DFT results

Crystal  System  Functional  Remark  Result
4H-SiC  boron dopant on a carbon site complexed with a boron dopant on a carbon site (B_C–B_C), 4H polytype, charge -1, spin 1/2, on the quasi-cubic site of C and the quasi-cubic site of C, about Cs symmetry, nucleus: B with 4 Si at 1.92 to 1.96 Å, part of the defect and with the most spin, mean of 2 alike  r2SCAN on HSE06 geometries  -  CQ(¹¹B) 1.34 MHz; site spin magnetisation (Voronoi-cell integration) 0.227 electrons
aqueous-phase ligand exchange [Cu(H₂O)₆]²⁺ + NO₂⁻ → [Cu(NO₂)(H₂O)₅]⁺ + H₂O  ligand, in any protonation state: nitrite  LC-ωPBE-D3(BJ)/SMD//B3LYP-D4 with no outer waters  the same calculation in ωB97M-V/SMD missed its lab check; the method's mean absolute error on like measurements is 8.8 log units  lg K for complex formation at 25 °C 6.9
(101) face of alpha-cristobalite SiO₂ with 2.4 O-bound trimethylsilyl groups and 2.4 OH groups per square nanometre  C atom (in C2H6N; bonded to 3 H and N; C-N 1.47 Å; one of 2 alike) of reacted Sn(NMe2)4 (split into C4H12N2Sn (with no bond to the surface), C2H6N (on Si) and C3H9N (with CH3 from the slab, with no bond to the surface)), coverage 0.61 per nm²  r2SCAN ΔSCF on r2SCAN+rVV10 geometries  its lab check passed, but had no case like this; one of several forms of this termination; other products may be lower  C 1s BE (vs. E_vac of the adsorbate-free surface, one-point calibration to experiment) 289.64 eV
dissociation of adsorbed COOH into adsorbed CO₂ and H on the Al/Rh-terminated RhAl(110) surface  -  r2SCAN+rVV10//rev-vdW-DF2  not checked against measurements  reaction energy at infinite separation of the adsorbed species 0.00 eV